{"compound": "BaHgCd₂GeS₆", "space_group": "Cc, no. 9", "method": "HSE06 hybrid DFT", "V/N [Å³/atom]": 27.0}
{"compound": "RhPt₄(121) surface", "space_group": "I4/m, no. 87", "method": "r2SCAN meta-GGA", "γ_surf [J/m²]": 1.76}
{"compound": "Li₂MgMo₆Se₈", "space_group": "P1, no. 1", "method": "HSE06 hybrid DFT", "theoretical energy band gap [eV]": 2.02}
{"compound": "Sc₃Ni₆Si₂", "space_group": "Im3̄m, no. 229", "method": "DFT (PBEsol)", "formation enthalpy [eV atom⁻¹]": -0.75}
{"compound": "Ni₃PdAu₂(001) surface", "space_group": "C2/m, no. 12", "method": "r2SCAN meta-GGA", "workfunction [eV]": 4.87}
{"compound": "Na3GaP2", "space_group": "Ibam", "method": "GW (G₀W₀@r2SCAN)", "theoretical energy band gap [eV]": 2.18}
{"compound": "Na3Fe2Co10As36", "space_group": "P-3", "method": "r2SCAN meta-GGA", "formation enthalpy [eV atom⁻¹]": -0.29}
{"compound": "LuSbBr₃", "space_group": "P3̄, no. 147", "method": "r2SCAN+rVV10", "V/N [Å³/atom]": 34.0}
{"compound": "Zn₇Al₂₂O₄₀", "space_group": "P1, no. 1", "method": "r2SCAN meta-GGA", "V/N [Å³/atom]": 9.4}
{"compound": "Li₂MnFeO₄", "space_group": "Imma, no. 74", "method": "r2SCAN+U", "theoretical lowest direct bandgap [eV]": 1.19}
{"compound": "Cu₂CdSiS₄(110) surface", "space_group": "Pc, no. 7", "method": "r2SCAN meta-GGA", "remark": "may be polar", "γ_surf [J/m²]": 0.36}
{"compound": "CsCuSnSe₃", "space_group": "C2/c, no. 15", "method": "r2SCAN+rVV10", "mean surface energy of the equilibrium morphology [J/m²]": 0.31, "dominant facet family's share of the equilibrium crystal shape (ECS) area [%]": 37, "Wulff shape flatness": 1.66, "crystal elongation from the Wulff construction": 1.01, "equilibrium crystal shape (ECS) sphericity Ψ": 0.87, "energy of formation of a 5 nm nanocrystal [eV atom⁻¹]": -0.655}
{"compound": "Ti₃VC₄", "space_group": "R3̄m, no. 166", "method": "r2SCAN meta-GGA", "V/N [Å³/atom]": 9.8}
{"compound": "MgScHfN3", "space_group": "C2/m", "method": "r2SCAN meta-GGA", "calculated density [g cm⁻³]": 7.12, "energy above the lowest-energy combination of other phases [meV per atom]": 6, "cohesion energy [eV atom⁻¹]": 6.25}
{"compound": "Rb₂Ir₃O₈", "space_group": "R3̄m, no. 166", "method": "r2SCAN meta-GGA", "calculated density [g cm⁻³]": 6.92, "energy above the lowest-energy combination of other phases [meV per atom]": 69, "cohesion energy [eV atom⁻¹]": 4.56, "N(EF) [per eV per atom]": 0.29}
{"compound": "CuZn₂ScS₄(102) surface", "space_group": "I4̄2m, no. 121", "system": "slab: large", "method": "the study of adsorption in HSE06 (starting from r2SCAN's structures)", "HSE06 adsorption energy of CO [eV]": -0.51}